Crystal  Space group  System  Functional  Mean outward shift of the defect site's first shell of neighbours [Å]  Largest shift of a host atom [Å]
LiBGeO4  I-4  neutral B vacancy, 35-atom cell  DFT (PBE)  0.152  0.184
ordered Ge₁.₅Si₁.₅N₄  R3̄m  neutral Si-site vacancy (4-fold site), 28-atom simulation cell  DFT (PBE)  0.190  0.207
2H-WTe2  P63/mmc  neutral Te vacancy, under +2.4% of biaxial strain in the (0001) plane, 24-atom cell  rev-vdW-DF2  -0.160  0.195
M'-YTaO4  P2/c  neutral Ta vacancy, 24-atom cell  DFT (PBEsol)  0.249  0.735
ordered ZnS₀.₅Se₀.₅  P4̄m2  neutral S-site vacancy, 32-atom simulation cell  DFT (PBE)  -0.041  0.653
barium titanate (BaTiO₃)  Amm2  neutral Ti-site vacancy, 30-atom simulation cell  DFT (PBEsol)  0.192  0.299
Cd2HgS2Te  P3m1  neutral Cd vacancy (next to 3 S and 1 Te), 24-atom cell  DFT (PBEsol)  -0.144  0.336
CdPb₄STe₄  Cm  neutral Te-on-Pb antisite (site 2 of 4), 30-atom simulation cell  r2SCAN meta-GGA  -0.012  0.610
YSc2N3  C2/m  neutral N vacancy (next to 5 Sc and 1 Y), 24-atom cell  DFT (PBE)  0.078  0.103
Ti₂TaBa₃O₉  Cmmm  neutral Ba-site vacancy (site 1 of 2), 30-atom simulation cell  DFT (PBEsol)  0.053  0.183
Si₃C  R3̄m  neutral Si-site vacancy (next to 4 Si), 32-atom simulation cell  r2SCAN meta-GGA  -0.358  0.403
InAl2N3  P63mc  neutral Al vacancy (site 1 of 2), 36-atom cell  DFT (PBEsol)  0.345  0.389